{"compound": "In6S7", "space_group": "P21/m", "system": "wavelength: 2000", "method": "HSE06 with independent particles, at 2000 nm", "HSE06 refractive index at 2000 nm (for photon energies below the direct gap)": 2.876, "birefringence Δn at 2000 nm from the HSE06 band structure (for a photon energy below the direct gap)": 0.087}